Simulation summary

Crystal; Case; Method; Remark; ⁶⁷Zn quadrupole coupling constant (C_Q) [MHz]
InGaZnO4 (amorphous, low density, 5.24 g/cm³); Zn atom (bonded to 4 O at 1.90 to 2.28 Å), defect-free, quenched sample 7; HSE06 on r²SCAN geometries; "such values missed their lab check; a learned potential made the glass"; 30.1